First-principles data

At the r2SCAN level, ScFeSi (I4/mmm) shows a cell volume per atom of 15 A^3/atom.
At the PET-OMat-S (machine-learned potential) level, K2MgCoH6 (P-3m1) shows a cell volume per atom of 14 A^3/atom.
According to PBEsol, PdNi (C2/m) has a cell volume per atom of 13 A^3/atom.
At the SevenNet-l3i5 (machine-learned potential) level, Cs₂ScAgF₆ (Fm3̄m) shows a cell volume per atom of 19 A^3/atom.
At the PET-OMAD-S (machine-learned potential) level, NbPt2Pd6 (C2/m) shows a cell volume per atom of 15 A^3/atom.
At the SevenNet-0 (machine-learned potential) level, MoWPt₆Cu₄ (I4/mmm) shows a cell volume per atom of 14 A^3/atom.
According to r2SCAN, Mg₂CdZnO₄ (Cm) has a cell volume per atom of 13 A^3/atom.
At the r²SCAN+D3(BJ) level, GaGeSe (R3̄m) shows a cell volume per atom of 24 A^3/atom.